Na₂PtS₂ (space group Immm, #71) (uniaxial strain ∥ [010]: +1.6%) was studied in optPBE-vdW (remark: doubtful), where its electron band mass equals 0.42 m_0.

Au₃In₂ (space group Fddd, #70) was studied in r²SCAN, where its length of lattice vector a equals 4.016 Å, its unit-cell parameter b equals 9.616 Å, its cell length c equals 22.09 Å, its mass per unit volume equals 12.78 g/cm³ and its average nearest-neighbour interatomic distance equals 2.789 Å.